crystal	space group	system	method	remark	result
InAl₃B₄As₈	Cm	Sb-for-As substitution (site 6 of 8), 1 in 24	HSE06	-	substitution energy E_sub 0.16 eV
Cr3Si-type Nb₃Si	-	Pt-for-Si substitution, 1 in 8	HSE06	-	substitution energy E_sub -0.37 eV
Si₃C₂Ge	Cm	-	LDA	doubtful: it includes the strain energy of another functional's geometry	heat of formation 0.28 eV/atom
YLu₃W₄N₁₂	C2	-	PBEsol	-	heat of formation -1.05 eV/atom